Simulation summary

Q: What does LDA give for monoclinic W₃TaS₂Se₆ [Pm] (uniaxially strained by +1.5% along [001])?
A: The density of states within about 0.4 eV of the Fermi level is 0.261 states/eV per atom, the energy relative to the unstrained cell is 0.991 meV/atom and the uniaxial stress, positive in tension is 1.046 GPa.

Task: estimate the PBEsol result for monoclinic tantalum tungsten carbide (Ta₂WC₃) [C2/m].
Answer: density of states within about 0.4 eV of the Fermi level 0.361 states/eV per atom, shear modulus (Hill average) 226.3 GPa and Young's modulus (Hill average) 561.3 GPa

Q: What does PBE+D2 give for TiRu3O8 [Immm] (-0.8% biaxial strain in the (001) plane)?
A: The density of states within about 0.4 eV of the Fermi level is 0.641 states/eV per atom.

Q: What does AM05 give for trigonal Ta₃Ti₃C₄Si₂ [P3m1] (+4.5% isotropic strain within the (10-10) plane) (remark: doubtful: the average over energy may be far from the value at the Fermi level itself, and can even change the other way)?
A: The density of states within about 0.4 eV of the Fermi level is 0.377 states/eV per atom.

Q: What does revPBE give for HfZr2N3 [P-3m1]?
A: The density of states within about 0.4 eV of the Fermi level is 0.331 states/eV per atom.

Task: estimate the r2SCAN result for orthorhombic V₂Ta₂GeSi₇ [Imm2].
Answer: density of states within about 0.4 eV of the Fermi level 0.337 states/eV per atom

Task: estimate the PBE result for orthorhombic FePtNi₆ intermetallic [Cmcm] (+1.5% isotropic strain within the (010) plane).
Answer: density of states within about 0.4 eV of the Fermi level 1.138 states/eV per atom, spin polarisation near the Fermi level -58.11 % and largest spin moment on one atom 2.876 μB

Task: estimate the LDA result for trigonal NbW₃S₇Se [P3m1].
Answer: density of states within about 0.4 eV of the Fermi level 0.195 states/eV per atom